DFT results

Within r²SCAN, Hf2Ta2O9 in C2/c is found to have a density of 8.97 g/cm³, an E_compound − E_competing phases of 19 meV atom⁻¹ and a crystal binding energy relative to isolated atoms of 7.57 eV per atom.
Within r²SCAN, the (11-20) facet of AgScGeSe3 in R3m is found to have a surface energy σ of 0.48 J/m2.
Ba8Fe7GaSi4O28 in P1 was studied in r2SCAN, with a core hole, where its mean EB(O 1s) with the core hole included equals 529.02 eV and its maximum O 1s BE difference between sites equals 2.10 eV.
ordered AlTiTa0.5Nb0.5O6 in Pma2 was studied in r²SCAN, where its magnetic moment per atom equals 0.00 μB per atom.
Within r2SCAN+rVV10, Ag3SnGe3SiP6 in Cm is found to have a density of 5.23 g/cm³, an E_compound − E_competing phases of -1 meV atom⁻¹ and a crystal binding energy relative to isolated atoms of 3.76 eV per atom.
Within r2SCAN, from the Fermi surface, NaSn2As2 in R-3m is found to have an average Drude plasma frequency calculated with r2SCAN of 2.68 eV.
Within r2SCAN+U, Pb2MnTeO6 in R3 is found to have a density of 8.57 g/cm³ and an E_compound − E_competing phases of 9 meV atom⁻¹. In experiments on Pb2MnTeO6 (cubic, Fm-3m), the density is 8.643 g/cm³ (single crystal, X-ray density).
PtCuAs in C2/m was studied in r²SCAN, where its atomic volume equals 16.1 Å^3/atom.
Within r²SCAN, CaYAlO4 in I4mm (remark: without LO-TO splitting) is found to have a highest Γ-point phonon frequency of 810 cm^-1.
Sn5SbAs4 in R-3m was studied in r²SCAN, where its density equals 6.79 g/cm³, its E_compound − E_competing phases equals 43 meV atom⁻¹, its crystal binding energy relative to isolated atoms equals 3.06 eV per atom and its density of states at the Fermi level equals 0.38 per eV per atom.
Within r²SCAN, the (01-11) surface of Mg3P2 in P-3m1 is found to have a surface energy σ of 0.64 J/m2.
Within r²SCAN, CaAl2SiS6 in Cccm is found to have a modulus of elasticity in shear of 19 GPa and a tensile modulus of 48 GPa.